First-principles data

DFT-r2SCAN run on Sc3RhGa3Ge2 (space group P-62m) finished: wavelength (dip in reflectance) = 390 nm, reflectance (dip in reflectance) = 47 %
DFT-r2SCAN run on orthorhombic NbSrO3 (space group Imma) finished: wavelength (dip in reflectance) = 500 nm, reflectance (dip in reflectance) = 0.0 %
DFT-r2SCAN run on hexagonal Rh3ZrGe2 (space group P6_3/mmc) finished: wavelength (dip in reflectance) = 610 nm, reflectance (dip in reflectance) = 43 %
DFT-r2SCAN run on tetragonal Sc2YGeC (space group P4/mmm) finished: wavelength (dip in reflectance) = 440 nm, reflectance (dip in reflectance) = 40 %
DFT-r2SCAN run on Ca3Pt2Si4 (space group C2/m) finished: wavelength (dip in reflectance) = 490 nm, reflectance (dip in reflectance) = 39 %
DFT-r2SCAN run on BaMgPdAl (space group R3m) finished: wavelength (dip in reflectance) = 440 nm, reflectance (dip in reflectance) = 23 %
DFT-r2SCAN run on orthorhombic Bi2Pd6Te (space group Immm) finished: wavelength (dip in reflectance) = 440 nm, reflectance (dip in reflectance) = 43 %
DFT-r2SCAN run on tetragonal RhNi2Ti3 (space group P4/mmm) finished: wavelength (dip in reflectance) = 600 nm, reflectance (dip in reflectance) = 36 %
DFT-r2SCAN run on tetragonal Al3PdCa (space group I4mm) finished: wavelength (dip in reflectance) = 500 nm, reflectance (dip in reflectance) = 48 %
DFT-r2SCAN run on Hg2CuTi-type GaCrFe2 finished: wavelength (dip in reflectance) = 490 nm, reflectance (dip in reflectance) = 45 %
DFT-r2SCAN run on rhombohedral Y8As3PSe4 (space group R-3m) finished: wavelength (dip in reflectance) = 670 nm, reflectance (dip in reflectance) = 6 %
DFT-r2SCAN run on cubic SnRu2Mg (space group Fm-3m) finished: wavelength (dip in reflectance) = 680 nm, reflectance (dip in reflectance) = 28 %